Simulation summary

PET-OMat-S (machine-learned potential) run on Ag3NbSe2Te2 in Cmm2, neutral Nb_Te center, 32-atom cell, from the pure elements finished: defect formation energy = 4.90 eV
rSCAN run on Ru2CoAl3 in P4/mmm, neutral V_Al center (8-fold site), 24-atom cell, from the pure elements (remark: doubtful: it includes the strain energy of another functional's geometry) finished: defect formation energy = 4.65 eV
HSE run on CdRhF6 in R-3, neutral Cd vacancy, 32-atom cell, from the pure elements (remark: doubtful: it includes the strain energy of another functional's geometry) finished: defect formation energy = 6.90 eV
BLYP run on Sc7NiI12 in R-3, neutral I interstitial, 40-atom cell, from the pure elements (remark: doubtful: it includes the strain energy of another functional's geometry) finished: defect formation energy = 1.05 eV
HSE run on ScPdAg in Cmcm, neutral Ag_Pd center, 36-atom cell, from the pure elements (remark: doubtful: it includes the strain energy of another functional's geometry) finished: defect formation energy = 1.56 eV
r²SCAN run on Sc3InAl2N6 in Pmmm, neutral N_i center, 48-atom cell, from the pure elements finished: defect formation energy = 2.55 eV
GGA-PBEsol run on TaVMn2Ir2Al2 in P-4m2, neutral Mn-on-Ta antisite, 32-atom cell, from the pure elements finished: defect formation energy = 0.95 eV
LDA run on MnIrPt2 in P4/mmm, neutral Mn_Pt center, 32-atom cell, from the pure elements (remark: doubtful: it includes the strain energy of another functional's geometry) finished: defect formation energy = 0.30 eV
GGA-PBEsol run on YScTa2O8 in P2, neutral H_i center, 24-atom cell, from the pure elements finished: defect formation energy = 1.74 eV
SevenNet-0 (machine-learned potential) run on ZrNi4Cu in F-43m, neutral Ni vacancy, 24-atom cell, from the pure elements finished: defect formation energy = 1.12 eV
r²SCAN run on RbAmCO5 in P63/mmc, neutral V_C center, 48-atom cell, from the pure elements (remark: doubtful: it includes the strain energy of another functional's geometry) finished: defect formation energy = 6.29 eV
optPBE-vdW run on ScRh6As4 in P-6m2, neutral V_Rh center (11-fold site), 33-atom cell, from the pure elements (remark: doubtful: it includes the strain energy of another functional's geometry) finished: defect formation energy = 0.43 eV
LDA run on Mg2LaSi2 in I4/mmm, neutral La_Mg center, 25-atom cell, from the pure elements (remark: doubtful: it includes the strain energy of another functional's geometry) finished: defect formation energy = 0.59 eV
LDA run on CsIrS2 in P63/mmc, neutral Cu interstitial, 32-atom cell, from the pure elements (remark: doubtful: it includes the strain energy of another functional's geometry) finished: defect formation energy = 2.73 eV
GGA-PBEsol run on Hf3Zr3NiBi2 in P31m, neutral Zr vacancy, 27-atom cell, from the pure elements finished: defect formation energy = 2.52 eV
PET-OMat-S (machine-learned potential) run on Sc5ZrIn4 in P4/mmm, neutral In_Sc center (site 3 of 3), 40-atom cell, from the pure elements finished: defect formation energy = 0.11 eV